Computed values

At the PET-OMAD-S (machine-learned potential) level, germanium substituting for aluminum in CuAlSSe [I2_12_12_1, #24] (substitution level 1/8) shows a ΔE_sub of 2.24 eV.
At the DFT-LDA level, tungsten substituting for vanadium in Sc-V-Ni compound Sc2VNi9 [P4/mmm, #123] (substitution level 1/4) (remark: doubtful: it includes the strain energy of another functional's geometry) shows a ΔE_sub of 0.41 eV.
According to hybrid DFT (HSE06), cadmium substituting for vanadium in tetragonal zircon BiVO4 (substitution level 1/6) (remark: doubtful: it includes the strain energy of another functional's geometry) has a ΔE_sub of 10.97 eV.
According to r2SCAN+SOC, As substituting for P (8-fold site) in Sr2HgP2 [Cmc21] (1 in 12) (remark: doubtful: it includes the strain energy of another functional's geometry) has a ΔE_sub of -0.17 eV.
According to PET-OMAD-S (machine-learned potential), Ca substituting for La in La2Rh3AuSb4 [C222] (1 in 6) has a ΔE_sub of 0.88 eV.
At the vdW-DF3-opt1 level, copper substituting for iridium in A15 Nb3Ir (substitution level 1/8) (remark: doubtful: it includes the strain energy of another functional's geometry) shows a ΔE_sub of 2.01 eV.
At the DFT (r2SCAN) level, silicon substituting for carbon (next to 6 Ti) in titanium tantalum gallium carbide Ti3TaGa2C2 [P3m1, #156] (substitution level 1/8) shows a ΔE_sub of 3.80 eV.
At the hybrid DFT (HSE06) level, arsenic substituting for germanium in thortveitite-type Sc2Ge2O7 (substitution level 1/8) (remark: doubtful: two programs disagree under PBEsol) shows a ΔE_sub of 3.25 eV.
At the PET-OMat-S (machine-learned potential) level, antimony substituting for arsenic in wurtzite GaAs [P6_3mc, #186] (substitution level 1/24) shows a ΔE_sub of 0.56 eV.
At the PET-OMat-S (machine-learned potential) level, Bi substituting for Ti in Ti3Ni4 [R-3] (1 in 12) (remark: doubtful: the cells may differ in a second way, such as a distortion that only some of them made, so their differences needn't come from the stated change) shows a ΔE_sub of 1.40 eV.
According to hybrid DFT (HSE06), Fe substituting for Ru in Ta3Ru [Pm-3n] (1 in 8) has a ΔE_sub of 2.77 eV.
At the DFT (r2SCAN) level, tin substituting for tellurium in kesterite-type Cu2ZnGeTe4 (substitution level 1/16) (remark: doubtful) shows a ΔE_sub of 1.43 eV.